DFT results

With r²SCAN ΔSCF on r²SCAN+rVV10 geometries, we obtain for a surface Si atom (bonded to 3 Si, and to Si of the adsorbate; level with the adsorbate-free surface's top heavy atom) beside the adsorbed product of the step Si-H* + SiHCl3 → Si-SiHCl2* + HCl on H-terminated Si(100)-(2×1) (one H per dimer atom) (surface coverage 0.85 nm⁻²) (remark: its lab check passed, but had no case like this; the product may have lower forms) a binding energy E_b of the silicon 2p3/2 level with respect to the vacuum level of the surface without adsorbates (calibrated to one measured line) of 104.02 eV, a ΔBE(Si 2p3/2) vs. the substrate peak of 0.17 eV, an initial-state component of the Si 2p3/2 binding energy shift with respect to the substrate line of 0.04 eV and a final-state component of the Si 2p3/2 CLS (referenced to the substrate line) of 0.13 eV. With PBEsol ΔSCF on r²SCAN+rVV10 geometries, we obtain for a surface Si atom (bonded to 3 O, and to O of the adsorbate; 0.6 Å below the adsorbate-free surface's top heavy atom) beside adsorbed atomic O on α-quartz SiO2(0001) with 9.7 geminal silanols per nm² (coverage 0.70 per nm²) (remark: its lab check passed, but had no case like this; at best metastable, as a reacted form is lower; a bond of the surface opens) a binding energy E_b of the silicon 2p3/2 level with respect to the vacuum level of the surface without adsorbates (calibrated to one measured line) of 108.14 eV and a ΔBE(Si 2p3/2) vs. the substrate peak of -0.29 eV.